Pd2NiAu in R-3m, (10-10) surface, 6.4 Å film by r2SCAN meta-GGA → net magnetic moment 0.4 μB per atom
Ba2 Na1 O6 Ru1, (110) thin film, with a thickness of about 12 Å by HSE06 hybrid DFT → net magnetic moment 0.1 μB per atom
orthorhombic Co1 Ge2 Ho1 in #63 by N12 → net magnetic moment 0.9 μB per atom
trigonal Co1 Cu1 Ir1 Rh1(112̄0) in #156, film thickness 4.0 Å by GGA-PBEsol → net magnetic moment 0.6 μB per atom
trigonal F6 K1 Mn1 V1(112̄0) in #149, film thickness 10.9 Å by WC → net magnetic moment 0.8 μB per atom
cubic Ba1 Ca1 O6 Ru1 Sr1 in #216 by HSE06 hybrid DFT (remark: not the ground state) → net magnetic moment 0.2 μB per atom
Mn3FeNi2 in P4/mmm, (110) surface, 8.1 Å film by r2SCAN meta-GGA → net magnetic moment 2.6 μB per atom
tetragonal Fe5 Mn1 Ni4(1 1 0) in #99, film thickness 5.2 Å by GGA-PBEsol → net magnetic moment 2.0 μB per atom
monoclinic Ba2 O2 Ru1 Se2 in #12 by GGA-PBEsol → net magnetic moment 0.3 μB per atom
RbCrSe2 in P-3m1 by HSE06 hybrid DFT → net magnetic moment 0.8 μB per atom
cubic Mn1 Ta1(1 1 0) in #221, film thickness 6.4 Å by r2SCAN meta-GGA → net magnetic moment 0.6 μB per atom
monoclinic Co1 Cu2 in #10 by HSE06 hybrid DFT → net magnetic moment 0.7 μB per atom
tetragonal Ag2 Ga1 Ti1 in #123 by HSE06 hybrid DFT → net magnetic moment 0.3 μB per atom
rhombohedral Co3 Mn3 Si2(112̄0) in #160, film thickness 7.9 Å by GGA-PBEsol (remark: doubtful: the cells may be in different spin or electronic states, so their differences needn't come from the stated change) → net magnetic moment 0.8 μB per atom
ScHfCu, (100) film, about 8 Å thick, with Li for the outermost Cu by r2SCAN meta-GGA → net magnetic moment 0.2 μB per atom
monoclinic Ag3 Ni2 O6 Pt1 in #12 by r2SCAN+rVV10 → net magnetic moment 0.2 μB per atom
Heusler TaCo₂Ga(1 1 0), film thickness 8.3 Å by DFT-LDA (remark: doubtful) → net magnetic moment 0.0 μB per atom
VNbO4 in Cmm2, (100) surface, 13.1 Å film by GAM → net magnetic moment 0.2 μB per atom
cubic In1 Ti3(1 1 0) in #225, film thickness 9.3 Å by GGA-PBEsol (remark: doubtful: the cells may differ in a second way, such as a distortion that only some of them made, so their differences needn't come from the stated change) → net magnetic moment 0.1 μB per atom
Ta2VO6 in P-31m, (11-20) surface, 10.3 Å film by GGA-PBEsol → net magnetic moment 0.3 μB per atom
Ni4 Rh3, (001) thin film, ~12 Å thick ({100} of the parent cubic lattice) by PBEsol+SOC → net magnetic moment 0.7 μB per atom
tetragonal Co4 Ga3 Zn1(1 1 0) in #123, film thickness 8.0 Å by GGA-PBEsol → net magnetic moment 0.2 μB per atom
trigonal Ba1 Co1 O8 V2(112̄0) in #147, film thickness 7.7 Å by GGA-PBEsol → net magnetic moment 0.2 μB per atom
Au1 Fe2 Pt1, (110) thin film, with a thickness of about 8 Å by DFT-LDA → net magnetic moment 1.5 μB per atom